tetragonal barium gallium aluminum selenide BaGaAlSe4 (P4/nbm); r2SCAN; theoretical minimum direct band gap 2.676 eV
monoclinic cesium rubidium lithium bromide CsRbLi4Br6 (C2/m); PBEsol; average volume per atom 27.5 A^3/atom
Na2CdSe2 (P3m1); r2SCAN; average volume per atom 25.0 A^3/atom
LaYCuZn (F-43m), on the lattice of LaYAgZn; AM05; density of states within about 0.2 eV of the Fermi energy 1.011 states/eV per atom; mean Fermi velocity ⟨vF⟩ 3.089 10⁵ m/s
hexagonal Hf-Ag-Sn compound HfAgSn (P6_3mc); HSE06 (remark: doubtful: the k-mesh, or the interpolation on it, may be too coarse); density of states within about 0.2 eV of the Fermi energy 0.357 states/eV per atom
Cd3HgZn2Te6 (Cm), +3% biaxial strain in the (100) plane, other dimensions held; r2SCAN; lowest Γ-point phonon frequency excluding acoustic modes (imaginary reported as negative) 26.94 cm-1
MgZnPb2Br8 (C2/m); r2SCAN (remark: doubtful: it includes the strain energy of another functional's geometry); ΔEf -1.29 eV atom⁻¹
rhombohedral ordered LuTe0.5S0.5 (R3m); PET-MAD-S 1.6 (machine-learned potential); bulk modulus B 83 GPa
PbHgSSe (P3m1); HSE06; theoretical minimum direct band gap 1.592 eV
cubic ordered MgS0.25Se0.75 (Pm-3m), uniaxial strain ε = +1.6% along [110]; BLYP; theoretical minimum direct band gap 1.816 eV
trigonal calcium lanthanum selenide CaLa2Se3 (P-3m1); PET-OMat-S (machine-learned potential); bulk modulus B 58 GPa
trigonal ZrNbCGe (P-3m1); PET-MAD-S 1.6 (machine-learned potential); average volume per atom 15.3 A^3/atom
monoclinic B3PAsSb (Cm), uniaxial strain ε = -1.6% along [100]; PET-OMAD-S (machine-learned potential); direction-averaged lattice contribution to the thermal conductivity at 300 K 146.8 W/m·K; directionally averaged lattice thermal conductivity at 300 K without isotope scattering 164.6 W/m·K
KMg4Sb3 (P4/mmm); r2SCAN+SOC; electron effective mass 0.40 m_0
orthorhombic calcium vanadium oxide Ca2VO3 (Immm); PET-OMat-S (machine-learned potential); average volume per atom 12.9 A^3/atom
monoclinic Hg2Ge2P3Sb (C2), same cell size and shape as Hg2Ge2P3As; r2SCAN; lowest Γ-point phonon frequency excluding acoustic modes (imaginary reported as negative) 27.93 cm-1
AlSbO4 (Cmcm); HSE06; average volume per atom 11.6 A^3/atom
trigonal rubidium yttrium tin bromide RbYSnBr6 (P312); r2SCAN; average ε∞ 3.201; zero-frequency electronic refractive index (directional average) 1.789; refractive index difference ne − no -0.182
monoclinic lutetium tantalum sulfide LuTaS4 (C2/c); HSE12+SOC; lowest Γ-point phonon frequency excluding acoustic modes (imaginary reported as negative) 70.55 cm-1
LiHfPtGa (F-43m); LAK; ΔEf -0.90 eV atom⁻¹
triclinic strontium silver iodide SrAgI6 (P-1); PET-OMAD-S (machine-learned potential); ΔEf -0.82 eV atom⁻¹
tetragonal Lu-Sc-In compound LuSc3In4 (I4/mmm); optPBE-vdW; density of states within about 0.4 eV of the Fermi energy 0.865 states/eV per atom; enthalpy of mixing ΔH_mix from the P4/mmm end members ScIn and LuIn 7.040 meV atom⁻¹
tetragonal Zr-Pt-Zn compound ZrPt2Zn (P4/mmm); BLYP (remark: without LO-TO splitting); ω_max(Γ) 176 cm-1
InPO4 (Cmcm), on the lattice of BiPO4; PBEsol; lowest Γ-point phonon frequency excluding acoustic modes (imaginary reported as negative) -60.22 cm-1
Ti3Bi (P63/mmc); HSE06; ΔEf -0.11 eV atom⁻¹
trigonal indium gallium aluminum nitride In3GaAl2N6 (P3m1); MACE-MPA-0 (machine-learned potential); ΔEf -0.46 eV atom⁻¹
LaCuPdIn (R3m); PBEsol; ΔEf -0.49 eV atom⁻¹
orthorhombic GaAl2NP2 (Imm2), under an applied pressure of 3 GPa; r2SCAN; unit-cell edge length a 3.604 Å; lattice constant b 10.85 Å; unit cell dimension c 5.011 Å; theoretical density 3.384 g/cc; mean nearest-neighbor separation 2.054 Å; distance from aluminum to the closest atom in its first coordination shell 1.872 Å
tetragonal La2Fe2O3S2 (I4/mmm); PBEsol; ΔEf -2.05 eV atom⁻¹
tetragonal cesium lithium zinc sulfide CsLiZnS2 (I-4m2); PBEsol; lowest Γ-point phonon frequency excluding acoustic modes (imaginary reported as negative) 64.07 cm-1; average ε∞ 4.782; zero-frequency electronic refractive index (directional average) 2.187; refractive index difference ne − no -0.133
Ga4BAs5 (I-4m2); HSE06; theoretical minimum direct band gap 1.272 eV
Ti5Ru (Cmmm), +3% uniaxial strain along [100]; optB86b-vdW; density of states within about 0.2 eV of the Fermi energy 1.300 states/eV per atom